Formula & Space group & System & Method & Result \\
\hline
CaRhCu4 & F-43m & neutral Ca vacancy, 24-atom cell & r2SCAN+D3(BJ)-ATM & density of states within about 0.4 eV of the Fermi energy 0.403 states/eV per atom \\
scandium monoselenide (ScSe) & P6_3/mmc, no. 194 & neutral V_{Se} (site 1 of 2), cell size N_atoms = 32 & SG4 & density of states within about 0.4 eV of the Fermi energy 0.524 states/eV per atom \\
Ti2V3Fe & R-3m & neutral Ti vacancy, 24-atom cell & r²SCAN & density of states within about 0.4 eV of the Fermi energy 1.099 states/eV per atom \\
Y-Pt-Pd-Sn compound Y3PtPd2Sn3 & P31m, no. 157 & - & HSEsol & density of states within about 0.4 eV of the Fermi energy 0.296 states/eV per atom \\
Mg-Cu-Ga compound Mg4CuGa & C2/c, no. 15 & neutral Mg_{i}, cell size N_atoms = 24 & GGA-PBEsol & density of states within about 0.4 eV of the Fermi energy 0.358 states/eV per atom \\
PtAu15 & P-6m2 & - & SG4 & density of states within about 0.4 eV of the Fermi energy 0.336 states/eV per atom \\
NbCoSi & P-62m & - & rSCAN & density of states within about 0.4 eV of the Fermi energy 0.799 states/eV per atom \\
NbMn8Ru3 & P3m1 & neutral Ru-on-Mn antisite (site 2 of 4), 36-atom cell & SCAN+rVV10 & density of states within about 0.4 eV of the Fermi energy 1.033 states/eV per atom \\
Ti3InO (titanium indium oxide) & Cmcm, no. 63 & neutral V_{Ti} (14-fold site), cell size N_atoms = 30 & r²SCAN & density of states within about 0.4 eV of the Fermi energy 0.676 states/eV per atom \\
trilayer nickelate La438 & - & - & BEEF-vdW & density of states within about 0.4 eV of the Fermi energy 0.280 states/eV per atom \\
Ta-Co-Ir-Al compound Ta8Co15IrAl8 & F-43m, no. 216 & - & GGA-PBEsol & density of states within about 0.4 eV of the Fermi energy 0.596 states/eV per atom; spin polarization around the Fermi energy -11.90 %; largest on-site spin moment 1.038 Bohr magnetons \\
Hf2TiRh2NiAl3 & Amm2 & neutral Rh vacancy, 27-atom cell & r²SCAN & density of states within about 0.4 eV of the Fermi energy 0.534 states/eV per atom \\